Relaxed structures from a DFT study of these cases, among others:
- the reaction HBr(g) → HBr(surface, split or whole) on initially bare bixbyite Y2O3(111), after adsorbing 0.5 HBr per nm²
- the reaction HBr(g) → HBr(surface, split or whole) on initially bare bixbyite Y2O3(111), after adsorbing 1.5 HBr per nm²
- the removal of one surface atom as H2O(g) on initially bare bixbyite Y2O3(111), after adsorbing 1.5 HBr per nm²
- the reaction HBr(g) → HBr(surface, split or whole) on initially bare bixbyite Y2O3(111), after adsorbing 3.1 HBr per nm²
- the removal of one surface atom as YBr3(g) on initially bare bixbyite Y2O3(111), after adsorbing 3.1 HBr per nm²
- the removal of one surface atom as H2O(g) on initially bare bixbyite Y2O3(111), after adsorbing 3.1 HBr per nm²
- the reaction HBr(g) → HBr(surface, split or whole) on initially bare bixbyite Y2O3(111), after adsorbing 4.6 HBr per nm²
- the removal of one surface atom as YBr3(g) on initially bare bixbyite Y2O3(111), after adsorbing 4.6 HBr per nm²

They can include metastable forms and reference structures, such as a clean host or a free molecule. Learned potentials proposed many of the starting structures, and made any amorphous part.

The surface at one coverage (BrHO72Y48), relaxed in r2SCAN+rVV10 with the first 40 atoms held:
122
Lattice="14.9658 0 0 -7.4829 12.9608 0 0 0 28" pbc="T T F"
O -0.028 6.558 2
O -1.793 9.699 2
O 1.81 9.658 2.001
O 3.585 6.307 2.317
O -3.818 6.697 2.315
O 0.222 12.912 2.317
O 9.199 3.11 2.449
O 10.955 0.029 2.457
O 5.573 3.434 2.451
O 2.027 3.454 2.459
O 7.665 6.412 2.45
O 9.457 9.473 2.458
Y -0.003 8.639 2.75
Y 7.278 2.026 2.811
Y 9.565 5.29 2.811
Y 5.596 5.64 2.811
Y -1.866 5.791 2.893
Y 3.394 8.45 2.894
Y -1.538 11.675 2.894
Y 11.103 2.109 3.04
Y 3.754 2.286 3.041
Y 1.62 5.534 3.039
Y 7.582 8.562 3.041
Y -3.504 8.785 3.039
Y 1.873 11.597 3.039
Y 0.318 2.337 3.259
Y -5.621 11.512 3.259
Y 5.294 12.068 3.259
O 1.976 0.774 3.368
O 13.301 1.325 3.368
O 7.161 10.857 3.368
O 5.379 0.816 3.641
O 11.563 4.25 3.64
O 5.496 7.889 3.642
O -0.355 4.382 3.806
O 3.86 10.463 3.805
O -3.515 11.071 3.805
O -1.696 7.598 4.076
O 1.743 7.694 4.076
O -0.058 10.624 4.076
O 7.554 2.275 4.974
O 5.675 5.273 4.974
O 9.203 5.385 4.969
O 10.994 1.897 5.211
O 3.626 2.486 5.21
O 7.813 8.581 5.213
O 0.289 2.104 5.438
O 2.012 5.122 5.353
O -4.051 8.66 5.351
O -5.804 11.663 5.434
O 2.028 12.122 5.368
O 5.515 12.151 5.449
Y 2.134 0.878 5.807
Y 5.59 1.345 5.799
Y 13.123 1.415 5.815
Y 11.013 4.182 5.827
Y 5.852 7.458 5.81
Y 7.194 10.668 5.87
Y -0.003 4.321 6.011
Y 7.48 4.316 6.009
Y -3.745 10.788 6.017
Y 3.733 10.796 6.024
Y 9.11 1.174 6.22
Y 3.95 4.479 6.221
Y 1.827 7.224 6.197
Y 9.387 7.285 6.198
Y -2.141 7.757 6.216
Y 0.273 10.913 6.218
O -0.277 6.508 6.568
O 1.96 9.442 6.607
O -1.725 9.969 6.64
O 4.046 0.005 6.665
O -2.012 3.5 6.678
O 5.465 9.473 6.706
O 7.141 0.06 6.821
O 11.319 6.169 6.845
O 3.967 6.74 6.821
O 9.277 3.358 7.047
O 7.391 6.339 7.039
O 5.75 3.233 7.052
O 13.196 0.933 7.95
O 1.682 0.998 7.957
O 7.622 10.97 8.024
O 0.339 4.241 8.226
O -4.045 10.616 8.227
O 3.61 11.129 8.241
O 9.517 7.833 8.315
O 9.464 0.745 8.387
O 3.386 4.377 8.389
O -1.915 7.843 8.532
O 1.665 7.304 8.662
O 0.279 10.717 8.712
Y -0.327 6.305 8.756
Y 2.164 9.524 8.787
Y -1.951 10.053 8.873
Y -3.928 12.855 8.892
Y 7.39 0.059 8.991
Y -1.655 3.132 8.987
Y 3.849 6.526 8.992
Y 5.611 9.985 9.004
Y 11.534 0.185 9.145
Y 1.842 2.841 9.122
Y 11.212 6.472 9.091
Y 14.877 0.024 9.177
Y 9.364 3.021 9.214
Y 5.395 3.343 9.216
Y 7.674 6.583 9.206
Y 9.08 9.774 9.218
O -1.998 12.165 9.534
O 7.295 2.226 9.571
O -2.052 5.204 9.556
O 9.394 5.223 9.559
O 5.753 5.51 9.575
O 4.006 8.606 9.576
O 3.794 1.932 9.706
O 11.367 2.326 9.713
O 7.247 8.658 9.724
O 0.003 2.056 10.007
O 5.669 11.948 10.023
O -5.695 11.96 10.236
Br -3.765 8.794 11.121
H -5.576 12.049 11.187

The surface at one coverage (Br3H3O72Y48), relaxed in r2SCAN+rVV10 with the first 40 atoms held:
126
Lattice="14.9658 0 0 -7.4829 12.9608 0 0 0 28" pbc="T T F"
O -0.028 6.558 2
O -1.793 9.699 2
O 1.81 9.658 2.001
O 3.585 6.307 2.317
O -3.818 6.697 2.315
O 0.222 12.912 2.317
O 9.199 3.11 2.449
O 10.955 0.029 2.457
O 5.573 3.434 2.451
O 2.027 3.454 2.459
O 7.665 6.412 2.45
O 9.457 9.473 2.458
Y -0.003 8.639 2.75
Y 7.278 2.026 2.811
Y 9.565 5.29 2.811
Y 5.596 5.64 2.811
Y -1.866 5.791 2.893
Y 3.394 8.45 2.894
Y -1.538 11.675 2.894
Y 11.103 2.109 3.04
Y 3.754 2.286 3.041
Y 1.62 5.534 3.039
Y 7.582 8.562 3.041
Y -3.504 8.785 3.039
Y 1.873 11.597 3.039
Y 0.318 2.337 3.259
Y -5.621 11.512 3.259
Y 5.294 12.068 3.259
O 1.976 0.774 3.368
O 13.301 1.325 3.368
O 7.161 10.857 3.368
O 5.379 0.816 3.641
O 11.563 4.25 3.64
O 5.496 7.889 3.642
O -0.355 4.382 3.806
O 3.86 10.463 3.805
O -3.515 11.071 3.805
O -1.696 7.598 4.076
O 1.743 7.694 4.076
O -0.058 10.624 4.076
O 7.545 2.285 4.961
O 5.686 5.279 4.962
O 9.209 5.392 4.961
O 11.001 1.898 5.205
O 3.622 2.479 5.206
O 7.816 8.579 5.206
O 0.269 2.087 5.445
O 2.001 5.127 5.356
O -4.047 8.659 5.356
O -5.813 11.679 5.445
O 2.037 12.131 5.356
O 5.535 12.151 5.445
Y 2.134 0.905 5.822
Y 5.605 1.335 5.814
Y 13.109 1.396 5.822
Y 11.001 4.187 5.814
Y 5.833 7.434 5.815
Y 7.196 10.656 5.822
Y 0.009 4.328 6.016
Y 7.48 4.319 5.995
Y -3.743 10.784 6.016
Y 3.724 10.805 6.016
Y 9.092 1.178 6.188
Y 3.954 4.492 6.188
Y 1.835 7.264 6.232
Y 9.393 7.285 6.188
Y -2.113 7.734 6.231
Y 0.269 10.918 6.232
O -0.266 6.475 6.62
O 2.003 9.493 6.62
O -1.746 9.949 6.62
O 4.023 0.022 6.687
O 12.929 3.474 6.687
O 5.487 9.46 6.687
O 7.158 0.067 6.845
O 11.322 6.166 6.845
O 3.958 6.723 6.845
O 5.768 3.235 7.029
O 9.274 3.378 7.029
O 7.397 6.343 7.029
O 13.204 0.884 8.02
O 1.643 1.079 8.02
O 7.592 10.993 8.02
O 0.29 4.134 8.232
O -4.052 10.637 8.232
O 3.751 11.146 8.233
O 9.512 0.788 8.303
O 3.405 4.324 8.304
O 9.521 7.845 8.303
O 1.645 7.419 8.57
O -1.884 7.822 8.571
O 0.229 10.677 8.57
Y -1.736 3.163 8.905
Y -0.258 6.271 8.851
Y 2.175 9.602 8.851
Y 5.605 9.877 8.905
Y -1.926 10.044 8.851
Y -3.88 12.877 8.905
Y 7.48 12.959 8.999
Y -3.747 6.49 9.085
Y 3.73 6.471 9.085
Y 0.007 12.956 9.085
Y 11.379 0.188 9.216
Y 1.952 3.007 9.216
Y 9.348 3.042 9.194
Y 5.44 3.339 9.194
Y 7.651 6.574 9.194
Y 9.108 9.761 9.216
O 7.323 2.213 9.54
O -2.079 5.176 9.525
O 9.382 5.236 9.54
O 5.735 5.508 9.54
O 4.033 8.573 9.526
O -1.964 12.168 9.525
O 3.824 1.95 9.71
O 11.359 2.338 9.709
O 7.256 8.669 9.709
O -0.044 2.01 10.225
O 5.757 11.919 10.225
O -5.724 11.988 10.225
Br 1.757 5.249 11.126
Br -3.82 8.808 11.127
Br 2.051 11.86 11.127
H -0.173 2.115 11.172
H 5.73 11.755 11.172
H -5.569 12.049 11.172

The surface at one coverage (Br6H6O72Y48), relaxed in r2SCAN+rVV10 with the first 40 atoms held:
132
Lattice="14.9658 0 0 -7.4829 12.9608 0 0 0 28" pbc="T T F"
O -0.028 6.558 2
O -1.793 9.699 2
O 1.81 9.658 2.001
O 3.585 6.307 2.317
O -3.818 6.697 2.315
O 0.222 12.912 2.317
O 9.199 3.11 2.449
O 10.955 0.029 2.457
O 5.573 3.434 2.451
O 2.027 3.454 2.459
O 7.665 6.412 2.45
O 9.457 9.473 2.458
Y -0.003 8.639 2.75
Y 7.278 2.026 2.811
Y 9.565 5.29 2.811
Y 5.596 5.64 2.811
Y -1.866 5.791 2.893
Y 3.394 8.45 2.894
Y -1.538 11.675 2.894
Y 11.103 2.109 3.04
Y 3.754 2.286 3.041
Y 1.62 5.534 3.039
Y 7.582 8.562 3.041
Y -3.504 8.785 3.039
Y 1.873 11.597 3.039
Y 0.318 2.337 3.259
Y -5.621 11.512 3.259
Y 5.294 12.068 3.259
O 1.976 0.774 3.368
O 13.301 1.325 3.368
O 7.161 10.857 3.368
O 5.379 0.816 3.641
O 11.563 4.25 3.64
O 5.496 7.889 3.642
O -0.355 4.382 3.806
O 3.86 10.463 3.805
O -3.515 11.071 3.805
O -1.696 7.598 4.076
O 1.743 7.694 4.076
O -0.058 10.624 4.076
O 9.276 5.435 4.937
O 7.543 2.269 4.953
O 5.68 5.32 4.966
O 11.027 1.92 5.202
O 3.629 2.477 5.235
O 7.806 8.577 5.243
O -4.045 8.62 5.35
O 2.046 12.149 5.312
O 1.982 5.113 5.361
O 5.524 12.181 5.437
O 0.278 2.111 5.471
O -5.827 11.651 5.454
Y 2.148 0.897 5.8
Y 13.118 1.408 5.807
Y 11.018 4.191 5.812
Y 7.178 10.662 5.81
Y 7.513 4.316 5.871
Y 5.598 1.348 5.965
Y 0.005 4.378 6.019
Y 5.844 7.439 5.992
Y -3.715 10.741 5.977
Y 3.681 10.822 5.998
Y 9.11 1.188 6.143
Y 3.964 4.485 6.189
Y 1.841 7.294 6.204
Y 9.376 7.283 6.172
Y -2.108 7.708 6.223
Y 0.246 10.942 6.197
O -3.508 12.854 6.521
O 5.42 9.566 6.575
O -1.731 9.876 6.649
O 7.235 0.063 6.731
O -2.018 3.503 6.718
O -0.232 6.536 6.663
O 1.94 9.532 6.657
O 3.89 6.663 6.778
O 11.275 6.171 6.918
O 5.856 3.416 6.993
O 9.298 3.389 6.985
O 7.526 6.218 7.002
O 13.194 0.865 7.987
O 1.867 1.122 8.069
O 7.573 10.834 8.11
O 9.478 0.815 8.287
O 0.264 4.309 8.282
O -3.922 10.666 8.277
O 3.718 11.053 8.279
O 5.388 1.135 8.381
O 3.552 4.269 8.414
O 9.361 7.917 8.381
O 1.812 7.441 8.509
O -1.951 7.731 8.523
O 5.767 7.667 8.472
O 0.148 10.854 8.501
Y 5.541 9.831 8.802
Y -3.787 12.876 8.767
Y -1.667 3.055 8.914
Y -0.124 6.452 8.933
Y 1.967 9.7 8.923
Y -1.807 9.885 8.931
Y 7.36 0.184 8.977
Y 3.868 6.56 8.99
Y 0.023 0.096 9.075
Y 5.539 3.141 9.107
Y 7.609 6.594 9.106
Y 11.115 6.577 9.077
Y 11.354 0.172 9.209
Y 9.421 3.08 9.157
Y -5.696 9.921 9.232
Y 1.757 3.123 9.271
O 9.395 5.282 9.514
O 7.48 2.347 9.693
O 11.406 2.339 9.699
O -2.069 5.213 9.856
O -0.04 2.045 9.952
O 5.831 5.329 10.04
O -1.992 11.925 10.05
O 3.805 8.754 10.057
O 5.743 11.939 10.163
O -5.651 12.032 10.191
H -2.114 5.086 10.812
H 5.859 5.256 11
Br 0.009 8.678 10.971
H 3.746 8.829 11.015
H -2.03 11.902 11.01
Br 3.686 1.884 11.105
Br 1.851 5.389 11.101
Br -3.786 8.761 11.119
Br 7.312 8.851 11.112
H 5.776 11.751 11.106
Br 1.989 12.006 11.106
H -5.483 12.248 11.114

The surface at one coverage (Br9H9O72Y48), relaxed in r2SCAN+rVV10 with the first 40 atoms held:
138
Lattice="14.9658 0 0 -7.4829 12.9608 0 0 0 28" pbc="T T F"
O -0.028 6.558 2
O -1.793 9.699 2
O 1.81 9.658 2.001
O 3.585 6.307 2.317
O -3.818 6.697 2.315
O 0.222 12.912 2.317
O 9.199 3.11 2.449
O 10.955 0.029 2.457
O 5.573 3.434 2.451
O 2.027 3.454 2.459
O 7.665 6.412 2.45
O 9.457 9.473 2.458
Y -0.003 8.639 2.75
Y 7.278 2.026 2.811
Y 9.565 5.29 2.811
Y 5.596 5.64 2.811
Y -1.866 5.791 2.893
Y 3.394 8.45 2.894
Y -1.538 11.675 2.894
Y 11.103 2.109 3.04
Y 3.754 2.286 3.041
Y 1.62 5.534 3.039
Y 7.582 8.562 3.041
Y -3.504 8.785 3.039
Y 1.873 11.597 3.039
Y 0.318 2.337 3.259
Y -5.621 11.512 3.259
Y 5.294 12.068 3.259
O 1.976 0.774 3.368
O 13.301 1.325 3.368
O 7.161 10.857 3.368
O 5.379 0.816 3.641
O 11.563 4.25 3.64
O 5.496 7.889 3.642
O -0.355 4.382 3.806
O 3.86 10.463 3.805
O -3.515 11.071 3.805
O -1.696 7.598 4.076
O 1.743 7.694 4.076
O -0.058 10.624 4.076
O 7.532 2.24 4.961
O 5.657 5.309 4.965
O 9.241 5.371 4.951
O 11.023 1.898 5.235
O 3.607 2.458 5.225
O 7.801 8.601 5.225
O 1.991 5.114 5.327
O -4.045 8.686 5.328
O 2.056 12.132 5.342
O 0.287 2.09 5.452
O -5.812 11.653 5.457
O 5.515 12.164 5.46
Y 2.124 0.891 5.807
Y 13.122 1.396 5.82
Y 7.187 10.667 5.819
Y 5.611 1.317 5.946
Y 7.463 4.313 5.937
Y 11.001 4.176 5.953
Y 0.014 4.372 5.977
Y 5.833 7.431 5.966
Y -3.701 10.767 5.997
Y 3.685 10.78 5.987
Y 3.952 4.485 6.144
Y 9.391 7.285 6.106
Y 9.101 1.193 6.16
Y 1.829 7.288 6.183
Y -2.099 7.721 6.182
Y 0.241 10.915 6.192
O -1.923 3.472 6.579
O 5.438 9.545 6.608
O -3.514 12.909 6.607
O 11.309 6.26 6.742
O -0.22 6.525 6.653
O 3.86 6.662 6.747
O 1.916 9.52 6.67
O -1.728 9.876 6.665
O 7.282 0.031 6.777
O 7.527 6.288 6.946
O 5.734 3.313 6.963
O 9.15 3.324 6.969
O 13.081 0.979 8.135
O 1.74 1.12 8.092
O 7.57 10.891 8.094
O 0.216 4.253 8.248
O 9.423 7.798 8.317
O -3.866 10.682 8.308
O 3.686 11.021 8.258
O 3.555 4.3 8.41
O 9.484 0.981 8.453
O 5.575 1.073 8.548
O 11.227 4.171 8.451
O 1.806 7.441 8.502
O 5.699 7.558 8.463
O -1.958 7.669 8.496
O 0.087 10.821 8.542
Y -1.771 3.253 8.803
Y 5.601 9.742 8.832
Y -3.833 12.955 8.826
Y -0.106 6.432 8.929
Y 1.944 9.654 8.944
Y -1.877 9.778 8.95
Y 7.456 0.007 9.022
O 7.362 4.327 9.036
Y 11.249 6.357 8.975
Y 3.78 6.584 8.987
Y 5.379 3.132 9.105
Y 9.442 3.232 9.103
Y 7.58 6.69 9.073
Y 1.807 3.133 9.226
Y 9.281 9.837 9.201
Y 3.857 12.926 9.223
Y 7.461 12.957 9.223
H 7.376 4.353 10.011
O -1.823 5.301 10.034
O 3.8 8.749 10.047
O -0.086 2.177 10.096
O 5.644 11.748 10.101
O -5.577 11.969 10.088
O 3.545 2.006 10.212
O 9.427 5.492 10.189
O 7.438 8.856 10.203
Br -2.07 11.894 10.944
H -0.209 1.966 11.039
H -1.728 5.267 10.991
Br -0.011 8.586 10.952
H 3.73 8.808 11.006
H 5.873 11.834 11.046
H -5.71 12.14 11.039
H 3.683 1.828 11.149
Br 7.493 2.092 11.129
Br 11.508 2.21 11.056
Br 1.728 5.297 11.088
H 9.524 5.583 11.142
Br -3.895 8.55 11.084
Br 2.019 11.759 11.079
Br 5.516 5.578 11.151
H 7.322 8.84 11.158
Br 7.478 12.932 12.308

The surface at one coverage (Br12H12O72Y48), relaxed in r2SCAN+rVV10 with the first 40 atoms held:
144
Lattice="14.9658 0 0 -7.4829 12.9608 0 0 0 28" pbc="T T F"
O -0.028 6.558 2
O -1.793 9.699 2
O 1.81 9.658 2.001
O 3.585 6.307 2.317
O -3.818 6.697 2.315
O 0.222 12.912 2.317
O 9.199 3.11 2.449
O 10.955 0.029 2.457
O 5.573 3.434 2.451
O 2.027 3.454 2.459
O 7.665 6.412 2.45
O 9.457 9.473 2.458
Y -0.003 8.639 2.75
Y 7.278 2.026 2.811
Y 9.565 5.29 2.811
Y 5.596 5.64 2.811
Y -1.866 5.791 2.893
Y 3.394 8.45 2.894
Y -1.538 11.675 2.894
Y 11.103 2.109 3.04
Y 3.754 2.286 3.041
Y 1.62 5.534 3.039
Y 7.582 8.562 3.041
Y -3.504 8.785 3.039
Y 1.873 11.597 3.039
Y 0.318 2.337 3.259
Y -5.621 11.512 3.259
Y 5.294 12.068 3.259
O 1.976 0.774 3.368
O 13.301 1.325 3.368
O 7.161 10.857 3.368
O 5.379 0.816 3.641
O 11.563 4.25 3.64
O 5.496 7.889 3.642
O -0.355 4.382 3.806
O 3.86 10.463 3.805
O -3.515 11.071 3.805
O -1.696 7.598 4.076
O 1.743 7.694 4.076
O -0.058 10.624 4.076
O 7.538 2.26 4.968
O 5.686 5.309 4.974
O 9.262 5.432 4.983
O 7.765 8.505 5.147
O 11.04 1.903 5.241
O 3.626 2.461 5.235
O 2.001 5.11 5.326
O -3.991 8.627 5.279
O 2.061 12.127 5.349
O -5.852 11.743 5.399
O 0.285 2.101 5.456
O 5.511 12.161 5.452
Y 2.116 0.908 5.806
Y 13.138 1.383 5.831
Y 7.235 10.608 5.765
Y 5.614 1.319 5.937
Y 11.01 4.205 5.947
Y 0.019 4.377 5.973
Y 7.502 4.354 5.966
Y 5.842 7.43 5.956
Y 3.713 10.781 5.986
Y 9.113 1.198 6.139
Y 3.972 4.495 6.141
Y -3.893 10.688 6.072
Y 1.837 7.298 6.176
Y 9.393 7.388 6.197
Y -2.081 7.725 6.182
Y 0.223 10.914 6.189
O -1.921 3.474 6.599
O 5.487 9.544 6.629
O -3.536 12.897 6.625
O -0.199 6.526 6.661
O 3.855 6.667 6.735
O 1.917 9.538 6.678
O -1.763 9.872 6.727
O 7.295 0.038 6.78
O 11.339 6.266 6.804
O 5.768 3.331 6.984
O 9.181 3.321 6.987
O 7.532 6.331 7.023
O 9.129 9.712 7.155
H 9.097 9.278 8.013
H 8.158 10.857 7.959
O 7.3 11.345 8.017
O 13.137 1.014 8.214
O 1.74 1.176 8.164
O 0.251 4.26 8.24
O 3.721 11.025 8.269
O 9.521 0.957 8.443
O 3.588 4.329 8.405
O -3.654 10.857 8.436
O 11.254 4.142 8.53
O 1.816 7.474 8.503
O -1.89 7.645 8.541
O 5.634 7.562 8.478
O 5.62 1.096 8.556
O 9.514 7.414 8.573
O 0.116 10.845 8.574
Y 3.682 0.131 8.816
Y -1.728 3.247 8.816
Y -0.043 6.422 8.94
Y 1.984 9.676 8.946
Y 5.62 9.749 8.869
Y 7.496 0.029 9.01
Y -3.546 6.26 9.04
Y 3.759 6.59 8.991
Y -1.754 9.746 9
H -4.228 10.337 9.018
Y 9.48 3.14 9.124
Y 5.434 3.172 9.122
O 7.473 4.336 9.122
Y 1.861 3.2 9.243
Y 7.435 6.699 9.182
Y 3.898 12.921 9.234
H 9.685 8.078 9.275
Y -0.017 0.138 9.387
O 7.43 8.881 9.962
H 7.486 4.319 10.099
O -1.704 5.258 10.086
O 3.806 8.775 10.069
O 3.597 2.06 10.193
O -0.031 2.284 10.206
H -5.518 11.127 10.165
O 5.687 11.79 10.206
O -5.485 12.091 10.268
H 7.928 9.149 10.739
Br -4.024 8.915 10.88
H -1.653 5.196 11.045
Br 0.036 8.599 10.995
H 3.754 8.817 11.029
Br 7.516 2.029 11.125
Br 11.592 2.134 11.085
Br 1.751 5.338 11.105
Br 5.446 5.515 11.135
Br 2.05 11.77 11.086
Br -2.107 11.967 11.102
H 3.721 2.021 11.166
H -0.177 2.237 11.162
Br 9.563 5.423 11.156
H 5.744 11.772 11.171
Br -0.003 0.111 12.546
Y -4.818 12.283 12.48
Br 3.607 1.642 13.367
Br -4.954 10.417 14.266

The surface at one coverage (Br12H12O72Y48), relaxed in r2SCAN+rVV10 with the first 40 atoms held:
144
Lattice="14.9658 0 0 -7.4829 12.9608 0 0 0 28" pbc="T T F"
O -0.028 6.558 2
O -1.793 9.699 2
O 1.81 9.658 2.001
O 3.585 6.307 2.317
O -3.818 6.697 2.315
O 0.222 12.912 2.317
O 9.199 3.11 2.449
O 10.955 0.029 2.457
O 5.573 3.434 2.451
O 2.027 3.454 2.459
O 7.665 6.412 2.45
O 9.457 9.473 2.458
Y -0.003 8.639 2.75
Y 7.278 2.026 2.811
Y 9.565 5.29 2.811
Y 5.596 5.64 2.811
Y -1.866 5.791 2.893
Y 3.394 8.45 2.894
Y -1.538 11.675 2.894
Y 11.103 2.109 3.04
Y 3.754 2.286 3.041
Y 1.62 5.534 3.039
Y 7.582 8.562 3.041
Y -3.504 8.785 3.039
Y 1.873 11.597 3.039
Y 0.318 2.337 3.259
Y -5.621 11.512 3.259
Y 5.294 12.068 3.259
O 1.976 0.774 3.368
O 13.301 1.325 3.368
O 7.161 10.857 3.368
O 5.379 0.816 3.641
O 11.563 4.25 3.64
O 5.496 7.889 3.642
O -0.355 4.382 3.806
O 3.86 10.463 3.805
O -3.515 11.071 3.805
O -1.696 7.598 4.076
O 1.743 7.694 4.076
O -0.058 10.624 4.076
O 7.565 2.259 4.99
O 5.694 5.307 4.979
O 9.255 5.387 4.964
O 11.048 1.886 5.199
O 3.573 2.461 5.2
O 7.817 8.623 5.212
O 1.956 5.112 5.34
O -4.036 8.678 5.342
O 2.058 12.128 5.322
O 0.264 2.099 5.466
O -5.811 11.654 5.458
O 5.527 12.168 5.459
Y 2.124 0.898 5.802
Y 13.114 1.38 5.828
Y 11.023 4.21 5.826
Y 7.192 10.662 5.822
Y 5.62 1.309 5.921
Y 5.832 7.438 5.933
Y -0.007 4.366 6
Y -3.698 10.772 5.994
Y 3.69 10.81 6.006
Y 3.954 4.489 6.108
Y 9.38 7.288 6.121
Y 9.126 1.173 6.15
Y 7.489 4.299 6.168
Y 1.823 7.288 6.177
Y -2.099 7.712 6.189
Y 0.245 10.906 6.184
O 5.428 9.554 6.607
O -3.515 12.91 6.596
O 7.28 0.011 6.74
O -1.991 3.466 6.672
O -0.233 6.512 6.666
O 3.858 6.683 6.726
O 1.935 9.524 6.665
O -1.728 9.857 6.667
O 11.295 6.257 6.821
O 5.66 3.273 6.888
O 7.522 6.376 6.896
O 9.374 3.298 6.95
O 13.137 0.938 8.144
O 1.761 1.132 8.08
O 7.601 10.852 8.106
O 0.183 4.249 8.297
O -3.863 10.69 8.299
O 3.674 11.081 8.289
O 9.432 0.929 8.449
O 3.566 4.315 8.367
O 9.384 7.778 8.406
O 5.602 1.096 8.518
O 1.783 7.435 8.488
O 5.72 7.553 8.493
O -1.919 7.672 8.54
O 0.082 10.807 8.526
O 7.453 4.275 8.648
Y 3.684 0.04 8.816
Y -1.745 3.102 8.835
O 11.234 4.403 8.792
Y 5.534 9.755 8.82
Y -0.059 6.426 8.944
Y 1.959 9.674 8.926
Y -3.769 6.649 9.045
Y 3.785 6.585 8.964
Y -1.86 9.814 8.958
Y -0.041 12.957 8.997
Y 9.307 3.132 9.097
Y 5.507 3.199 9.062
Y 7.485 6.478 9.066
Y 1.865 3.141 9.209
Y -5.658 9.869 9.214
Y 7.496 12.929 9.198
Y 11.341 0.018 9.441
H 11.325 4.296 9.76
O 3.774 8.754 9.983
O -0.051 2.137 10.085
O 11.374 2.249 10.107
O 5.717 11.735 10.075
O -5.552 12 10.097
O 3.583 2.028 10.19
Br -2.055 11.936 10.935
H -0.099 1.952 11.043
Br -1.787 5.234 10.97
Br 5.486 5.433 11.049
Br 0.039 8.6 10.977
H 3.685 8.662 10.951
Br 7.342 8.876 11.017
H 5.882 11.609 11.022
H 3.75 1.874 11.126
Br 7.489 2.07 11.085
H 11.44 2.122 11.065
Br 1.851 5.315 11.073
Br 9.391 5.45 11.072
Br -3.757 8.76 11.071
Br 1.879 11.718 11.1
H -5.641 12.144 11.054
O 11.866 0.442 11.934
H 12.81 0.426 12.215
Br 0.067 0.119 12.395
H 2.055 8.265 12.442
H 3.942 12.772 12.521
O 3.012 8.207 12.597
H 3.19 7.279 12.792
H 3.951 9.531 13.333
Br 4.929 10.552 13.655
